{"compound": "non-crystalline InGaZnO₄", "system": "Zn atom (bonded to 5 O at 1.97 to 2.20 Å) (the higher in coupling of 2 such), defect-free quenched configuration #7", "method": "r²SCAN", "remark": "such values missed their lab check; a learned potential made the glass", "nuclear quadrupole coupling constant C_Q of ⁶⁷Zn [MHz]": 24.7, "asymmetry ηQ of the quadrupole coupling tensor": 0.06}
{"compound": "amorphous Ga-Zn-O with Ga:Zn = 1:2", "system": "Zn atom (bonded to 4 O; 3.75 Å from the defect) at interstitial H (charge -1; as a hydroxyl; nearest metals Zn at 2.5 Å, Zn at 2.7 Å, Zn at 2.8 Å, Ga at 2.9 Å and Ga at 3.0 Å)", "method": "r²SCAN", "remark": "such values missed their lab check; a learned potential made the glass; it may ionize in a larger cell; metals trap two of the electrons, and in HSE06 such forms are almost never as stable as charge +1; the sign means little, as η is near 1", "nuclear quadrupole coupling constant C_Q of ⁶⁷Zn [MHz]": -13.5, "asymmetry ηQ of the quadrupole coupling tensor": 0.91}
{"compound": "amorphous In-Ga-Zn-O (In:Ga:Zn = 1:1:4)", "system": "Zn atom (bonded to 3 O; to 4 O without the defect; 2.29 Å from the defect) at an O vacancy (charge +2; the missing O was bonded to 1 Ga and 3 Zn; nearest metals Zn at 1.8 Å, Zn at 2.3 Å, Zn at 2.3 Å, Ga at 2.3 Å and Ga at 3.2 Å)", "method": "r²SCAN", "remark": "such values missed their lab check; a learned potential made the glass; includes a lasting rearrangement of the glass", "nuclear quadrupole coupling constant C_Q of ⁶⁷Zn [MHz]": 51.8, "asymmetry ηQ of the quadrupole coupling tensor": 0.34}
{"compound": "amorphous In-Ga-Zn-O (In:Ga:Zn = 1:3:6)", "system": "Zn atom (bonded to 4 O at 1.95 to 2.13 Å), defect-free quenched configuration #4", "method": "HSE06 on r2SCAN geometries", "remark": "such values missed their lab check; a learned potential made the glass", "nuclear quadrupole coupling constant C_Q of ⁶⁷Zn [MHz]": -23.3}
{"compound": "amorphous In-Zn-O with In:Zn = 1:1", "system": "Zn atom (bonded to 4 O; 3.08 Å from the defect) at an O vacancy holding one H (charge -1; as H on metal; the missing O was bonded to 2 In and 1 Zn; nearest metals In at 1.9 Å, Zn at 2.1 Å, In at 2.2 Å, In at 3.2 Å and Zn at 3.6 Å)", "method": "HSE06 on r2SCAN geometries", "remark": "such values missed their lab check; a learned potential made the glass; the structure isn't a minimum in HSE06; it may ionize in a larger cell; metals trap two of the electrons, and in HSE06 such forms are almost never as stable as charge +1", "nuclear quadrupole coupling constant C_Q of ⁶⁷Zn [MHz]": 17.3}
{"compound": "amorphous Ga-Zn oxide (Ga:Zn = 1:5)", "system": "Zn atom (bonded to 4 O at 1.94 to 2.19 Å), defect-free, quenched sample 1", "method": "LAK on r2SCAN geometries", "remark": "such values missed their lab check; a learned potential made the glass", "nuclear quadrupole coupling constant C_Q of ⁶⁷Zn [MHz]": 23.7}
{"compound": "amorphous In-Ga-Zn-O (In:Ga:Zn = 2:2:1)", "system": "Zn atom (bonded to 5 O at 2.00 to 2.25 Å), defect-free quenched configuration #3", "method": "r²SCAN", "remark": "such values missed their lab check; a learned potential made the glass", "nuclear quadrupole coupling constant C_Q of ⁶⁷Zn [MHz]": 12.4, "asymmetry ηQ of the quadrupole coupling tensor": 0.58}
{"compound": "amorphous In-Zn-O with In:Zn = 1:3", "system": "Zn atom (bonded to 5 O at 1.92 to 2.33 Å), defect-free quenched configuration #3", "method": "HSE06 on r2SCAN geometries", "remark": "such values missed their lab check; a learned potential made the glass", "nuclear quadrupole coupling constant C_Q of ⁶⁷Zn [MHz]": 19.7}